Calculated properties

| compound | space group | functional | result |
|---|---|---|---|
| C6H16Br4Cu2N2 | P21/c | r2SCAN+rVV10 | per-atom electron population of the occupied C(2p) states 2.7; normalized first moment of the occupied C 2p projected density of states about the VBM -6.70 eV; per-atom electron population of the occupied Br(4p) states 5.6; normalized first moment of the occupied Br 4p projected density of states about the VBM -3.38 eV |
| C14H11EuN2O11 | P-1 | r2SCAN+rVV10 | per-atom electron population of the occupied N(2p) states 3.4; normalized first moment of the occupied N 2p projected density of states about the VBM -3.67 eV; per-atom electron population of the occupied H(1s) states 0.5; normalized first moment of the occupied H 1s projected density of states about the VBM -6.27 eV; per-atom electron population of the occupied Eu(5d) states 1.2; normalized first moment of the occupied Eu 5d projected density of states about the VBM -3.45 eV |